DFT results

hydrogen-terminated Si(001)-2×1 surface, in-plane strain −1.5% (positive = tensile), reaction Ge (second layer) + Si (top layer) → Ge (top layer) + Si (second layer) (direct exchange between the top two layers; the two bonded atoms swap places directly, with no adatom or vacancy to help), 2.29 nm² surface cell by transition-state theory on rev-vdW-DF2//r²SCAN+rVV10 (remark: not checked against measurements; a spin crossing wasn't calculated; a structure isn't fully relaxed; its electronic state is in doubt) => base-10 logarithm of the barrier-crossing rate constant in s⁻¹ at 400 °C -9.8, base-10 logarithm of the barrier-crossing rate constant in s⁻¹ at 600 °C -4.3, base-10 logarithm of the barrier-crossing rate constant in s⁻¹ at 800 °C -0.8, base-10 logarithm of the barrier-crossing rate constant in s⁻¹ at 1000 °C 1.5
F-covered Si(100)-p(2×1) with all dimers doubly occupied (one F per dimer Si), C atom (in C2H5; bonded to 2 H and C, and to Si of the surface) of reacted GaEt3 (split into C4H10FGa (with F from the slab, with no bond to the surface) and C2H5 (on Si)), coverage 0.85 × 10¹⁴ cm⁻² by r²SCAN+rVV10 (remark: other products may be lower) => C-H bond length (min) 1.09 Å, longest C–H bond 1.10 Å, r(C-C) 1.53 Å, r(C_ads–Si_surf) 1.89 Å, height above the topmost non-hydrogen atom of the adsorbate-free surface 0.3 Å
CCHCHCCHO(a) → CHCHCCHO(a) + C(a) on the iridium (111) surface by harmonic transition-state theory on optB88-vdW//rev-vdW-DF2 (remark: the same calculation in rev-vdW-DF2 missed its lab check on barriers) => base-10 logarithm of the forward reaction rate constant in s⁻¹ at 200 °C 1.4, base-10 logarithm of the forward reaction rate constant in s⁻¹ at 300 °C 3.5, base-10 logarithm of the forward reaction rate constant in s⁻¹ at 400 °C 4.9, log10 of the reverse reaction rate per site in s⁻¹ at unit coverages and 300 °C 4.5
gaseous ZnEtI, name: ethyliodozinc by ωB97M-V//ωB97X-D3(BJ) => change in cation energy upon geometry optimization from the neutral structure -0.39 eV
wurtzite Ga0.75Sc0.25N with Gd on 4.17% of the cation sites, stress-free, one quasi-random Ga34Sc12Gd2N48 cell, uniform polarization reversal through the layered hexagonal structure by HSE06 on r²SCAN+rVV10 geometries (remark: not checked against measurements) => energy barrier to polarisation reversal, ΔE<sub>b</sub> 257.3 meV per formula unit
slab model of the orthorhombic Pca21 Hf<sub>0.5</sub>Zr<sub>0.5</sub>O<sub>2</sub> (110) surface (free-standing, 8 cation layers), c is the polar axis, cation planes alternate between Hf and Zr, in-plane strain +3% (biaxial), nothing adsorbed by one-shot HSE06 on r²SCAN+rVV10 orbitals and geometries (remark: not checked against measurements; the k-mesh can miss a band edge) => EA (bulk band edge, mean of both faces) 1.17 eV
MFM capacitor at V = 0 (film: Pca21 Hf<sub>0.5</sub>Zr<sub>0.5</sub>O<sub>2</sub> (001), both electrodes: TiN (111) with Ti termination), 10 cation planes thick, ordered alloy, rock-salt TiN strained to fit the film, abrupt single-domain model, polarization counted from cubic fluorite, planes counted from the interface that the polarization points away from by r²SCAN+rVV10 (remark: not checked against measurements; the film became distorted at an interface) => average cation charge from Bader analysis in cation layer 7 2.67 e, average cation charge from Bader analysis in cation layer 8 2.63 e, average cation charge from Bader analysis in cation layer 9 2.54 e, average cation charge from Bader analysis in cation layer 10 1.96 e
β-Si<sub>3</sub>N<sub>4</sub>, scandium-for-silicon substitution (Sc<sub>Si</sub>), charge state -1 by r²SCAN (remark: such values missed their lab check) => mean initial-state N 1s binding energy shift from the pristine crystal for 2 atoms at 2.0 Å from the defect centre, 3rd highest in value of 3 inequivalent sets there -1.76 eV, N 1s BE shift vs. defect-free bulk in the initial-state approximation (single atom 2.0 Å from the defect centre, 2nd highest in value of 3 environments at this distance) -1.64 eV, initial-state ΔE<sub>B</sub>(N 1s), defective minus perfect crystal, for a single atom 2.0 Å from the defect centre (highest signed value of 3 site types there) -1.51 eV, N 1s E<sub>B</sub>(defective) − E<sub>B</sub>(pristine) in the initial-state picture for an atom 2.9 Å from the defect centre -0.15 eV, N 1s E<sub>B</sub>(defective) − E<sub>B</sub>(pristine) in the initial-state picture for an atom 3.2 Å from the defect centre -0.31 eV, N 1s E<sub>B</sub>(defective) − E<sub>B</sub>(pristine) in the initial-state picture for an atom 3.4 Å from the defect centre -0.36 eV
Ru (0001), bare, reaction Ru(tmm)(CO)3 → C7H5O3Ru* + H* (by C-H scission; Ru(tmm)(CO)3 = tricarbonyl(trimethylenemethane)ruthenium) at a full inhibitor layer of butylphosphonic acid (bound by BuPO3H2 → PC4H10O3* + ½ H2; 5.7 per nm²), less one molecule per cell,, 1.57 nm² supercell by r²SCAN+rVV10 (remark: the reference layer relaxed to a lower form) => transition-state Bader charge of the reacting Ru atom 0.14 e, transition-state Bader charge of the reacting C atom -0.38 e, transition-state Bader charge of the reacting H atom 0.01 e
t-HfO<sub>2</sub>, tantalum in an interstitial position (Ta<sub>i</sub>) by r²SCAN with HSE06 band edges (remark: a lower state may be missing; an unsure finite-size correction; such peaks were too low in GaN) => PL peak position for radiative hole capture by the +3 charge state 2.84 eV
a-InGaZnO<sub>4</sub> (cooling rate 270 K/ps), O atom (bonded to 2 Ga and 1 Zn at 1.86 to 1.92 Å), quenched, defect-free, sample ID 6 by r²SCAN (remark: such values missed their lab check; a learned potential made the glass) => ¹⁷O NMR quadrupolar coupling parameter C_Q 4.47 MHz, asymmetry parameter η of the electric field gradient tensor 0.43
reaction Rh(EtCp)(cod)(g) + 15 HCOOH(g) → Rh(s) + 30 CO(g) + 51/2 H2(g), cod: 1,5-cyclooctadiene by r²SCAN+rVV10//rev-vdW-DF2 (remark: this method missed its lab check, putting depositions too far uphill) => electronic energy of reaction 41.46 eV, Gibbs free energy of reaction at 200 °C and 1 bar partial pressure of each gas 8.45 eV, Gibbs free energy of reaction at 300 °C and 1 bar partial pressure of each gas 2.96 eV, Gibbs free energy of reaction at 400 °C and 1 bar partial pressure of each gas -2.57 eV
the Si vacancy on Si-terminated fluorite NiSi2(111), ideal cut, lowest-energy termination by r²SCAN (remark: this method missed its lab check on pure metals' adatoms; which defect holds an off-stoichiometry is unsure; this ideal face wouldn't be stable in equilibrium) => diffusion activation energy including the defect formation energy, for the stoichiometric crystal at 300 °C 2.02 eV
amorphous phase of In-Ga-Zn-O with 10:1:1 cation stoichiometry, In atom (bonded to 5 O; 3.22 Å from the defect) at an O vacancy holding one H (charge -1; as H on metal; the missing O was bonded to 4 In; nearest metals In at 2.2 Å, In at 2.4 Å, In at 2.5 Å, In at 2.6 Å and In at 2.6 Å) by LAK on r²SCAN geometries (remark: such values missed their lab check, which had only other elements; a learned potential made the glass; it may ionize in a larger cell; metals trap two of the electrons, and in HSE06 such forms are almost never as stable as charge +1) => C_Q(¹¹⁵In) 374 MHz
HfO<sub>2</sub> in the polar orthorhombic phase (space group Pca2_1, No. 29) with uncompensated V_O on 1.56% of O sites, (111) thin film biaxially strained by 0%, Hf<sub>32</sub>O<sub>63</sub> simulation cell, single-domain state, x_1 along the long axis, x_3 along P measured from fluorite by PBEsol (remark: not checked against measurements) => e33 -1.44 C m⁻², e31 -1.43 C m⁻², e32 -1.38 C m⁻², e15 -0.21 C m⁻², e24 0.69 C m⁻²
amorphous SiO2 with 4.1 OH per nm², reaction O-H* + Ru(acac)2(CO)2 → O-Ru(acac)(CO)2* + Hacac (Ru(acac)2(CO)2 = bis(acetylacetonato)dicarbonylruthenium), 1.45 nm² cell, gas at 10 Pa by transition-state theory on r²SCAN+rVV10 (remark: not checked against measurements; one patch of a glass that a learned potential made; the slab has a lower form) => −k<sub>B</sub> d ln k<sub>des</sub>/d(1/T) of the gaseous product at 250 °C 1.87 eV, log10 A (s⁻¹) for desorption of the gaseous product at 250 °C 18.9, log10 of the desorption rate constant of the gaseous product in s⁻¹ at 250 °C 0.9